* HfSnS₂Se₂ (Pm, monoclinic): PBE+D3(BJ) average interlayer spacing 5.966 Å
* SrPbBr₂I₂ (C2/m, monoclinic): PBE+D3(BJ) unit-cell edge length a 13.69 Å, lattice parameter b 4.569 Å, c 7.924 Å, volumetric mass density 4.804 g/cc, average nearest-neighbor distance 3.119 Å, β (conventional cell) 98.79 °
* beta-nickel diarsenide, point defect Pd(Ni), site fraction 1/8: DFT-PBEsol average DOS within approximately ±0.4 eV of the Fermi level 0.368 states/eV per atom
* Ge₃Sb₆SeS₂Te₉, 2D sheet: DFT-HSE06 (remark: doubtful) EA 4.66 eV
* Janus PtSSe, 2D sheet, layer count 2: PBE+D3(BJ) (remark: doubtful) EA 5.34 eV
* PbCdTe₂ (R3m, rhombohedral), 2D sheet, layer count 3: DFT-r2SCAN (remark: doubtful) EA 4.20 eV
* ordered LiGa₀.₅Al₀.₅O₂ (C2/m, monoclinic): DFT-r2SCAN orientationally averaged effective hole mass (harmonic average) 1.176 mₑ
* ordered Sn₀.₅Si₀.₂₅Ge₀.₂₅O₂ (Pmmm, orthorhombic): DFT (LDA) (remark: doubtful: it includes the strain energy of another functional's geometry) E_f -2.13 eV/atom
* red copper oxide(1 1 1) slab (Pn3̄m, cubic), 10.0 Å slab: DFT-PBE computed minimum direct energy gap 0.490 eV [experiment: bulk Cu2O (cuprite, Pn-3m): band gap = 2.2 eV]
* alpha-stannous sulfide(0 1 0) slab, 4.0 Å slab: DFT-PBE ionization potential 5.07 eV [experiment: SnS (Pnma): ionisation energy = 4.71 eV (single crystal, 300 K, XPS)]
* ordered Sn₀.₅Ge₀.₅S₀.₅Te₀.₅(112̄0) slab (R3m, rhombohedral), 4.2 Å slab: DFT-r2SCAN (remark: doubtful: it includes the strain energy of another functional's geometry) surface energy per unit area 0.12 J m-2
* ordered Sr₁.₅Ca₀.₅HfSnO₆ (P4̄, tetragonal): DFT-PBEsol effective mass of electrons 0.38 mₑ
* TaMoSe₄ (P6̄m2, hexagonal), point defect Te(Se) (next to 3 Ta), site fraction 1/16: r²SCAN+D3(BJ) substitution energy 0.96 eV
* BiCrO3 (R32): DFT-PBE unit-cell edge length a 5.654 Å, c 14.30 Å
* CoCu₂ (I4/mmm, tetragonal): SevenNet-l3i5 (machine-learned potential) volume 11.6 Å3/atom
* Mo6IrPt (Pm-3), neutral Mo-on-Ir antisite, 32-atom cell: DFT-PBEsol average DOS within approximately ±0.4 eV of the Fermi level 0.999 states/eV per atom
* CuGaI4 (I-4), neutral Cu vacancy, 30-atom cell: DFT-PBE computed largest spacing between adjacent energy levels near the Fermi level 1.876 eV, computed gap between the highest occupied and lowest unoccupied levels 0.000 eV
* LiBiSb7InTe14 (Pm): DFT (LDA) E_f -0.21 eV/atom
* stannite-type Cu₂FeGeS₄, point defect Ga(Ge), site fraction 1/4: DFT-r2SCAN average DOS within approximately ±0.4 eV of the Fermi level 0.192 states/eV per atom, spin polarization near EF -10.31 %, total spin moment per cell 15.78 Bohr magnetons, largest on-site spin moment 3.336 Bohr magnetons
* ordered Ba₀.₅Sr₀.₅NbO₃ (Fm3̄m, cubic), point defect V(Nb)⁰, vs. pure elements, 30 atoms/cell: DFT-PBEsol defect formation energy 3.36 eV
* Nb₂Cr₂CN(1 1 0) slab (P4mm, tetragonal), 6.4 Å slab: optB88-vdW average DOS within approximately ±0.2 eV of the Fermi level 0.608 states/eV per atom
* W₂Ag(112̄0) slab (P3̄m1, trigonal), 9.3 Å slab: DFT-r2SCAN (remark: doubtful: it includes the strain energy of another functional's geometry) surface energy per unit area 2.45 J m-2
* GaAlBAs₃(112̄0) slab (P3m1, trigonal), 9.6 Å slab: DFT-r2SCAN ionization potential 5.21 eV
* AlIn₅N₆ (P31m, trigonal): DFT-PBE volumetric mass density 6.321 g/cc, average nearest-neighbor distance 2.062 Å, unit-cell edge length a 6.062 Å, c 5.656 Å, mean nearest-neighbour (NN) distance of indium for a coordination number of 4 2.183 Å, mean nearest-neighbour (NN) distance of aluminum for a coordination number of 4 1.927 Å
* HfTi₂N₃ (P3̄m1, trigonal), point defect V(Hf)⁰, vs. pure elements, 24 atoms/cell: PET-OMAD-S (machine-learned potential) defect formation energy 2.93 eV
* PbSn₄Te₅(1 1 0) slab (I4/mmm, tetragonal), 6.4 Å slab: DFT-PBEsol ionization potential 4.14 eV
* γ-aluminum trihydride(0 1 0) slab, 11.0 Å slab: DFT-PBE EA 3.36 eV
* SnSi₂Ge₃ (Pmn2₁, orthorhombic): rSCAN computed gap between the highest occupied and lowest unoccupied levels 0.193 eV
* ordered In₀.₂₅Ga₀.₂₅Al₀.₅N (Pm, monoclinic), point defect C(N) (next to 3 Al and 1 Ga), C doping level: 25%: PBE+D3 computed gap between the highest occupied and lowest unoccupied levels 0.000 eV
* wurtzite boron monophosphide(112̄0) slab, 8.0 Å slab: HSE06@PBE computed band gap 1.92 eV [experiment: bulk BP (zinc blende, F-43m): band gap = 2.0 eV]
* TiRe, (010) slab, thickness ≈ 9 Å, indexed as {110} in the underlying cubic cell, Al substituted for the outermost Ti: DFT-PBE E_vac − EF 4.59 eV
* CrCoCu(0 1 0) slab (Imm2, orthorhombic), 8.7 Å slab: DFT-PBE (remark: doubtful) computed band gap 0.00 eV